DFT results

Within PBEsol, rhombohedral K2LiMoO3F3 (space group R3) is found to have an electron effective mass of 2.93 mₑ.
Al3BAs3Sb (space group Amm2) was studied in PBEsol (remark: doubtful), where its electron effective mass equals 0.19 mₑ.
Within r²SCAN, alpha-BeI2 (space group Ibam) is found to have an electron effective mass of 0.88 mₑ.
Within PBEsol, orthorhombic ordered YTa0.5Nb0.5O4 (space group Pnc2) (at a pressure of 12 GPa) (remark: doubtful) is found to have an electron effective mass of 1.04 mₑ.
Within PBEsol, cubic Pb2AlNbO6 (space group Fm-3m) is found to have an electron effective mass of 0.56 mₑ.
Zn3STe2 (space group P3m1) (-0.5% uniaxial strain along [1-100]) was studied in AK13, where its electron effective mass equals 0.28 mₑ.
Within LDA, monoclinic C7H5AtO2 (space group P21) is found to have an electron effective mass of 4.30 mₑ.
CaBiPO6 (space group P312) was studied in r²SCAN, where its electron effective mass equals 0.50 mₑ.
orthorhombic CaMgTi4O10 (space group Amm2) (+1% axial strain in the [001] direction) was studied in r²SCAN (remark: doubtful), where its electron effective mass equals 1.37 mₑ.
Within PBEsol+D3(BJ), trigonal BAl3P3As (space group P3m1) is found to have an electron effective mass of 0.23 mₑ.
A 2D sheet of lead(II) iodide (-1% equibiaxial in-plane strain) was studied in PBEsol, where its electron effective mass equals 0.25 mₑ.
Within LDA, orthorhombic fluorine (space group Cmce) is found to have an electron effective mass of 3.18 mₑ.
monoclinic tristrontium tungstate (space group C2/m) ((010) biaxial strain, ε = -1%) was studied in r²SCAN, where its electron effective mass equals 1.00 mₑ.
Within LDA, a 2D sheet of ordered SnSe0.75Te0.25 (remark: doubtful) is found to have an electron effective mass of 0.15 mₑ.
Within rev-vdW-DF2, monoclinic Pt5PdS12 (space group C2/m) (+0.8% axial strain in the [100] direction) is found to have an electron effective mass of 0.29 mₑ.
monoclinic MgCd2Te3 (space group Cc) was studied in HSE06, where its electron effective mass equals 0.14 mₑ.